Computed values

NaAuUSe3 [Cmcm], 197Au Mössbauer spectrum by r²SCAN+rVV10 → Au quadrupole splitting -0.99 mm/s, EFG tensor eigenvalue V_zz for Au -9.13 ×10²¹ V/m², asymmetry parameter η of the Au EFG tensor 0.36
MgTiCoIr [F-43m], 193Ir Mössbauer spectrum by r2SCAN → Ir quadrupole splitting -0.12 mm/s
SrAu2Ge [Cmcm], 197Au Mössbauer spectrum by r2SCAN → Au quadrupole splitting -2.01 mm/s, EFG tensor eigenvalue V_zz for Au -18.9 ×10²¹ V/m², asymmetry parameter η of the Au EFG tensor 0.16
AuCu4Sr2As3 [P-4m2], Mössbauer signal from 197Au nuclei by r2SCAN → Au quadrupole splitting 2.45 mm/s, EFG tensor eigenvalue V_zz for Au 23.1 ×10²¹ V/m², asymmetry parameter η of the Au EFG tensor 0.00
Y2ZrIr2In3 [Amm2], 193Ir Mössbauer spectrum by r2SCAN → Ir quadrupole splitting 4.45 mm/s, EFG tensor eigenvalue V_zz for Ir 27.2 ×10²¹ V/m², asymmetry parameter η of the Ir EFG tensor 0.62
AuCu3Pt2 [P4/mmm], Mössbauer signal from 197Au nuclei by r2SCAN → Au quadrupole splitting 0.83 mm/s, EFG tensor eigenvalue V_zz for Au 7.84 ×10²¹ V/m², asymmetry parameter η of the Au EFG tensor 0.00
Al2AuLa2 [C2/m], Mössbauer signal from 197Au nuclei by r2SCAN → Au quadrupole splitting 1.58 mm/s, EFG tensor eigenvalue V_zz for Au 14.5 ×10²¹ V/m², asymmetry parameter η of the Au EFG tensor 0.42
InAu2AgBa [I-4m2], Mössbauer signal from 197Au nuclei by r2SCAN → Au quadrupole splitting -2.19 mm/s, EFG tensor eigenvalue V_zz for Au -19.6 ×10²¹ V/m², asymmetry parameter η of the Au EFG tensor 0.57